First-principles data

PBEsol predicts that Nb on the W site in Ru₂MnW (space group Fm3̄m) (site fraction 1/8) has an energy of substitution of -0.8 eV.
PBEsol gives Ga on the Zn site in PtZnLa₂O₆ (space group C2/m) (site fraction 1/4) an energy of substitution of 0.0 eV.
HSE06 predicts that Cd substituting for Au (next to 3 Au) in La2Au3Cu (space group Pmm2) (1 in 12) has an energy of substitution of 0.7 eV.
SevenNet-0 (machine-learned potential) gives Sb substituting for Cd in CdZnO2 (space group Cmmm) (1 in 8) an energy of substitution of 0.3 eV.
r²SCAN predicts that Ga on the Hg site (site 1 of 3) in HgCdTe₂ (space group Pm) (site fraction 1/6) has an energy of substitution of 0.2 eV.
PBEsol gives O substituting for B in AlB2-type TiB2 (space group P6/mmm) (1 in 16) an energy of substitution of 2.6 eV.
PBEsol gives In on the Ag site in Cu₈Ag (space group I4/mmm) (site fraction 1/5) an energy of substitution of -0.1 eV.
HSE06 gives Pb on the Sn site in SnSr₂O₄ (space group P4₂/ncm) (site fraction 1/4) an energy of substitution of 3.1 eV.
N12 predicts that Sn on the Sb site in MgNaSb (space group P4/nmm) (site fraction 1/16) has an energy of substitution of 1.1 eV.
PBEsol gives Sn on the In site (10-fold site) in In₉Ir₂Ba (space group P6/mmm) (site fraction 1/18) an energy of substitution of 0.2 eV.
SevenNet-0 (machine-learned potential) gives Zn on the Ni site in NiCa₄ (space group R3̄m) (site fraction 1/7) an energy of substitution of 0.2 eV.
TM predicts that Fe on the Nb site in TaNb₂VO₈ (space group P2/m) (site fraction 1/4) (remark: doubtful: it includes the strain energy of another functional's geometry) has an energy of substitution of 2.1 eV.
optB86b-vdW gives Ge on the P site in NiAs-type AlP (space group P6₃/mmc) (site fraction 1/24) (remark: doubtful: it includes the strain energy of another functional's geometry) an energy of substitution of 1.7 eV.
r²SCAN+rVV10 predicts that Pd on the Pt site in L12 Pt₃Co (site fraction 1/24) (remark: doubtful: it includes the strain energy of another functional's geometry) has an energy of substitution of 0.1 eV.
r²SCAN predicts that Rb substituting for Ba (7-fold site) in Ba2MgAs2 (space group Cmc21) (1 in 12) has an energy of substitution of 2.5 eV.
r²SCAN gives Zn on the In site (site 1 of 4) in Ga₃In₄As₃Sb₄ (space group P1) (site fraction 1/8) an energy of substitution of 0.4 eV.
LDA gives F on the O site (site 2 of 5) in SiO₂ (space group Cmc2₁) (site fraction 1/16) (remark: doubtful: it includes the strain energy of another functional's geometry) an energy of substitution of 3.9 eV.
r²SCAN gives Te substituting for As (6-fold site) in WAs2 (space group C2/m) (1 in 24) an energy of substitution of 1.5 eV.
HSE06 predicts that P on the S site in Sc₅Sb₃S (space group P3̄1m) (site fraction 1/6) has an energy of substitution of 1.1 eV.
HSE06 predicts that As on the Fe site in tetragonal Fe₂B (space group I4/mcm) (site fraction 1/16) (remark: doubtful: the cell isn't fully relaxed) has an energy of substitution of 2.2 eV.
HSE06 predicts that Ga on the Al site (next to 8 Al, 2 Sc and 2 Ti) in Al₆TiSc (space group P4/mmm) (site fraction 1/24) has an energy of substitution of 0.0 eV.
SCAN+rVV10 gives Rh substituting for Co in a sheet of CoAlCl6 (1 in 4) (remark: doubtful: it includes the strain energy of another functional's geometry) an energy of substitution of 0.2 eV.
r²SCAN gives Tc substituting for Re in ReAgF6 (space group R-3) (1 in 4) (remark: doubtful: two programs disagree under PBEsol) an energy of substitution of -0.4 eV.
SevenNet-0 (machine-learned potential) gives Sb on the S site (next to 3 Cu and 1 Ge) in Cu₂GeS₃ (space group Imm2) (site fraction 1/15) an energy of substitution of 1.4 eV.
r²SCAN+rVV10 gives Pt substituting for Ni (site 2 of 4) in Sc3Ni7P4 (space group C2/m) (1 in 14) (remark: doubtful: it includes the strain energy of another functional's geometry) an energy of substitution of 0.1 eV.
vdW-DF2 gives Mg on the In site in B2 InPd (site fraction 1/16) an energy of substitution of -1.0 eV.
MACE-MPA-0 (machine-learned potential) predicts that As on the P site (site 1 of 2) in HfY₅P₆ (space group C2/m) (site fraction 1/18) has an energy of substitution of 0.3 eV.
r²SCAN predicts that Cd on the Ag site (16-fold site) in Ag₆Au₇ (space group R3̄m) (site fraction 1/24) has an energy of substitution of -0.3 eV.
r²SCAN predicts that Hf substituting for Ca (3-fold site) in Ca5Au2 (space group P-1) (1 in 20) has an energy of substitution of 1.6 eV.
PET-OMat-S (machine-learned potential) gives Pd on the Pt site in PtTe₅ (space group Cmmm) (site fraction 1/6) an energy of substitution of 0.1 eV.
rVV10 predicts that Ta on the Te site in hexagonal GaTe (space group P6₃/mmc) (site fraction 1/16) has an energy of substitution of 4.3 eV.
HSE06 gives Ag on the Au site in Zn₂AuLaGe (space group I4mm) (site fraction 1/5) an energy of substitution of 0.9 eV.